DFT results

- K2MgTe2 in Ibam: r2SCAN+rVV10 G 8 GPa, Young's modulus 20 GPa
- Li3Mn3Sn2 in P4mm: DFT-r2SCAN G 27 GPa, Young's modulus 67 GPa
- Be2RuSi in P4/mmm: DFT-PBEsol G 137 GPa, Young's modulus 328 GPa
- Ag2MgSe4Si in I-42m: r2SCAN+rVV10 G 14 GPa, Young's modulus 38 GPa
- RuRh3Al4 in Im-3m: DFT-r2SCAN G 129 GPa, Young's modulus 324 GPa
- O4Ra2Si in C2/m: DFT-r2SCAN G 27 GPa, Young's modulus 72 GPa
- LiO3V in R3c: r2SCAN+rVV10 G 51 GPa, Young's modulus 133 GPa
- VO2F in Cc: DFT-r2SCAN G 42.4 GPa, Young's modulus 87.9 GPa
- AlRu4Si3 in R-3m: DFT-r2SCAN G 121 GPa, Young's modulus 315 GPa
- FeGdMnO5 in Pbam: DFT-r2SCAN G 84 GPa, Young's modulus 218 GPa
- Ag2BInTe4 in I-4: DFT-r2SCAN G 18 GPa, Young's modulus 48 GPa
- GeO8S2 in C2/c: r2SCAN+rVV10 G 13 GPa, Young's modulus 31 GPa
- Be4MgSSe4 in R3m: r2SCAN+rVV10 G 41 GPa, Young's modulus 104 GPa
- N4Th5Y in P-3m1: DFT-r2SCAN G 48 GPa, Young's modulus 125 GPa
- CdIn6As4Se4 in F-43m: r2SCAN+rVV10 G 21 GPa, Young's modulus 55 GPa
- MgO2Zn in P-4m2: DFT-r2SCAN G 46 GPa, Young's modulus 124 GPa